First-principles data

thermal atomic layer deposition of NiAl on the Al/Ni-terminated NiAl(110) surface with sequential Ni(CO)4 and Al(CH3CH(CH2)CH3)3 pulses (doses: 10 Pa for 2 s then 100 Pa for 10 s, with 5 s purges) was studied in a mean-field microkinetic model on optB88-vdW//rev-vdW-DF2 (worse than guessing on published processes) (remark: this model missed its lab check; growth from the precursor alone may be false; the model has no sink for the precursor's carbon, so any that stays limits growth; unlimited, CVD-like growth from an endless supply of gas, off the film's composition, with solid C favoured), where its net Al growth per cycle (100 °C) equals 0.00 atoms/nm², its net Ni growth per cycle (100 °C) equals 5.0 atoms/nm², its net Al growth per cycle (200 °C) equals 0.027 atoms/nm² and its net Ni growth per cycle (200 °C) equals 720 atoms/nm².
Within ωB97X-D3(BJ), the transition state of the gas-phase reaction HN(CH3)2 + Si(NH2)4 → NH3 + Si(NH2)3(N(CH3)2) (singlet path; second reactant: a molecular model of an amino group; surface modeled: silicon nitride) is found to have a Si-N distance (forming bond) of 1.90 Å and a Si-N Mayer bond order (forming bond) of 0.75.
layer of Si adatoms on the (100) surface of CoSi with mixed Co-Si termination (slab cell with a surface area of 1.17 nm²) was studied in optB88-vdW//rev-vdW-DF2 (remark: not checked against measurements; at best metastable in rev-vdW-DF2), where its mean formation energy per adsorbate (16.2 per nm², against SiH4(g) and H2(g)) equals -0.13 eV.
A Pt dopant on an In site (PtIn) in cubic indium oxide (charge +1, on the In site with 6 O at 2.18 Å, atom: O with 1 Pt at 2.04 Å and 3 In at 2.20 to 2.26 Å, 2.0 Å from the defect) was studied in r2SCAN ΔSCF (remark: such values missed their lab check), where its core-level O 1s binding-energy shift (relative to the perfect crystal) equals 0.76 eV, its initial-state part of the O 1s shift (relative to the perfect crystal) equals 0.97 eV and its final-state (screening) part of the O 1s shift (relative to the perfect crystal) equals -0.21 eV.
Within B2GP-PLYP-D3(BJ)//ωB97X-D3(BJ), the gas-phase ion-pair formation e⁻ + ZrCpBr2 → ZrBr2⁺ + Cp⁻ + e⁻ (remark: not checked against measurements) is found to have a thermochemical threshold energy at 0 K of 10.23 eV.
Within RPBE, the Al-terminated θ-CuAl2(110) / 4 atomic planes of rock-salt TiN(001) / Al-terminated θ-CuAl2(110) junction (stack listed bottom to top, 5:12:5 surface unit cells, maximum strain 2.8%, twist between close-packed rows of successive crystals 16° then 16°) (remark: the same calculation in r2SCAN missed its lab check; an idealized interface; a lower structure may exist) is found to have a work of adhesion (between the TiN and the upper CuAl2) of 0.74 J/m².
gaseous GaMe2(nBu) (name: butyldimethylgallium) was studied in B2GP-PLYP-D3(BJ)//ωB97X-D3(BJ) (remark: not checked against measurements; the ion is at best metastable), where its adiabatic electron affinity equals -0.12 eV and its anion vertical detachment energy equals 0.65 eV.
the gas-phase dissociative ionization e⁻ + CBrI2 → CI2 + Br⁺ + 2 e⁻ was studied in ωB97M-V//ωB97X-D3(BJ) (remark: not checked against measurements), where its thermochemical threshold energy at 0 K equals 14.16 eV.
beta-tungsten monoboride was studied in RPBE + Boltzmann transport (remark: the same calculation in r2SCAN missed its lab check), where its phonon-limited resistivity at 673 K (along a) equals 45.4 μΩ cm, its phonon-limited resistivity at 673 K (along b) equals 34.7 μΩ cm, its phonon-limited resistivity at 673 K (along c) equals 31.9 μΩ cm and its phonon-limited resistivity at 673 K (averaged over directions) equals 36.5 μΩ cm.
Within RPBE//rev-vdW-DF2, the TiI4 + AlI3 → AlI4 + TiI3 reaction with all species adsorbed on Al-terminated Al3Ti(110) (remark: this method puts whole depositions too far uphill; a pose with a barely broken bond is lower) is found to have a reaction energy (each species adsorbed separately) of 0.64 eV.
An O atom (bonded to 2 In, 1 Ga and 1 Zn; 3.04 Å from the defect) at interstitial H (charge -1; as a hydroxyl; nearest metals In at 2.7 Å, In at 2.8 Å, In at 2.9 Å, Ga at 2.9 Å and Ga at 2.9 Å) in amorphous In-Ga-Zn oxide (In:Ga:Zn = 2:1:1) was studied in r2SCAN (remark: such values missed their lab check; a learned potential made the glass; metals trap two of the electrons, and in HSE06 such forms are almost never as stable as charge +1; includes a lasting rearrangement of the glass), where its quadrupole coupling C_Q of ¹⁷O equals -3.20 MHz and its field-gradient asymmetry η equals 0.52.
Within HSE06, O vacancy with 2 added H atoms near the amorphous Al2O3/amorphous InGaZn4O7 interface (at a depth of 1.0 Å in amorphous InGaZn4O7 from interface 1) (remark: one site in one model; not checked against measurements) is found to have a binding energy (positive if bound) relative to 2 free H atoms (charge +1 before and after) of 3.35 eV and a binding energy (positive if bound) relative to 2 free H atoms (charge 0 before and after) of 4.17 eV.
the gas-phase dissociative ionization e⁻ + Sn(OH)(dmap) → Sn(dmap) + OH⁺ + 2 e⁻ (dmap: 1-dimethylamino-2-propoxo) was studied in B2GP-PLYP-D3(BJ)//ωB97X-D3(BJ) (remark: not checked against measurements), where its thermochemical threshold energy at 0 K equals 17.07 eV.
gaseous SiF3(NEt2) (name: (diethylamino)trifluorosilane) was studied in binary-encounter-Bethe (BEB) theory on Hartree-Fock orbitals with an ωB97M-V threshold (remark: not checked against measurements), where its electron-impact ionization rate coefficient (Maxwellian electrons, kT = 2 eV) equals 2.1e-16 m³/s, its electron-impact ionization rate coefficient (Maxwellian electrons, kT = 3 eV) equals 1.8e-15 m³/s, its electron-impact ionization rate coefficient (Maxwellian electrons, kT = 5 eV) equals 1.4e-14 m³/s and its electron-impact ionization rate coefficient (Maxwellian electrons, kT = 10 eV) equals 8.8e-14 m³/s.
the gas-phase abstraction Ru(CH2CHCHCH2)(PhEt) + Cl → Ru(cyclo[C(CH2CH2)CHCHCHCHCH])(CH2CHCHCH2) + HCl (PhEt: ethylbenzene) was studied in PW6B95-D3(BJ)//ωB97X-D3(BJ) (remark: the same calculation in ωB97M-V missed its lab check on activation energies; the saddle lies below the separated products), where its activation enthalpy at 298 K (from separated reactants, doublet path) equals -26.0 kJ/mol.
interstitial hydrogen in amorphous indium zinc oxide (In:Zn = 1:2) (average over sites) was studied in HSE06 (remark: a learned potential made the glass; not checked against measurements; leaves out levels buried in the valence band, so may be too shallow; some of its traps are shallow in r2SCAN, and may ionise in a larger cell), where its filled Kohn-Sham defect level relative to the conduction band minimum (charge -1, as a hydroxyl beside two trapped electrons) equals -0.53 eV.
Within r2SCAN with semicore states, an O atom (bonded to 1 Ga and 3 Zn at 1.90 to 2.04 Å) in In-Ga-Zn oxide (amorphous, 1:3:6 metal atomic ratio) (pristine structure from quench run 3) (remark: such values missed their lab check; a learned potential made the glass) is found to have a quadrupole coupling C_Q of ¹⁷O of -2.25 MHz.
polar orthorhombic (Pca21) Hf0.5Zr0.5O2 with Gd on 6.25% of the cation sites, Sc on 6.25% of the cation sites and compensating vacancies on 3.12% of the O sites (stress-free, one quasi-random Hf14Zr14Gd2Sc2O62 cell, uniform polarization reversal with the polar and spacer layers swapping roles) was studied in PBEsol (remark: not checked against measurements; the polar phase is strongly distorted), where its switching barrier equals 35.6 meV per formula unit, its energy of the reversed state relative to the start, with the dopants left in place equals 34.2 meV per formula unit and its spontaneous polarization (half the charge switched along c) equals 34.0 μC/cm².
A missing O atom (VO) in m-zirconia (O site (3 × Zr, 2.05–2.16 Å), q = +2) was studied in r2SCAN (remark: such values missed their lab check), where its initial-state O 1s binding-energy shift from the perfect crystal (one atom 2.2 Å from the defect's centre) equals 0.82 eV, its initial-state O 1s binding-energy shift from the perfect crystal (one atom 2.4 Å from the defect's centre) equals 0.63 eV, its initial-state O 1s binding-energy shift from the perfect crystal (one atom 2.5 Å from the defect's centre) equals 0.55 eV, its initial-state O 1s binding-energy shift from the perfect crystal (one atom 2.7 Å from the defect's centre, the lower in value of 2 sorts there) equals 0.36 eV, its initial-state O 1s binding-energy shift from the perfect crystal (mean over 2 atoms 2.7 Å from the defect's centre, the higher in value of 2 sorts there) equals 0.46 eV and its initial-state O 1s binding-energy shift from the perfect crystal (mean over 2 atoms 3.0 Å from the defect's centre, the lower in value of 2 sorts there) equals 0.34 eV.
the loss of one H atom from adsorbed Ir(CH2CHCH2)(CO)3 to the Al/Ir-terminated IrAl(110) surface, leaving Ir(CH2CHCH)(CO)3* and H* was studied in harmonic transition-state theory on rev-vdW-DF2 (remark: this method missed its lab check on barriers), where its log10 of the forward rate constant in s⁻¹ (200 °C) equals 5.8, its log10 of the forward rate constant in s⁻¹ (300 °C) equals 7.1, its log10 of the forward rate constant in s⁻¹ (400 °C) equals 8.1, its log10 of the backward rate constant in s⁻¹ (300 °C, per site at unit coverages) equals 5.8 and its log10 of the reaction probability per collision from the gas (300 °C) equals 0.0.
the reaction CH3CCH* → CH3CC* + H* on Al/Sc-terminated Al3Sc(111) was studied in RPBE//rev-vdW-DF2, where its activation barrier from the adsorbed reactant equals 1.45 eV and its energy of the transition state relative to the gas-phase reactant equals 0.02 eV.
HfCl4 adsorbed on a full inhibitor layer of butanoic acid (bound by nPrCOOH → C4H7O2* + ½ H2; 6.3 per nm²), less one molecule per cell, on clean Ru(0001) surface (in-plane cell area 1.57 nm²) was studied in r2SCAN+rVV10 (remark: not checked against measurements), where its molecular adsorption energy (negative if bound) equals -0.34 eV.
CH3I adsorbed on Mo(321) was studied in rev-vdW-DF2, where its shortest bond from adsorbate I to surface Mo equals 2.81 Å, its longest C-H bond length within the adsorbate equals 1.10 Å and its C-I bond length within the adsorbate equals 2.24 Å.
an isolated pair of neutral Al and As atoms (lowest electronic state found, spin-unrestricted) was studied in scalar-relativistic LDA (remark: unlike r2SCAN's), where its net number of unpaired spins (0.3 Å apart) equals 0.00, its net number of unpaired spins (0.35 Å apart) equals 0.00 and its net number of unpaired spins (2 Å apart) equals 0.00.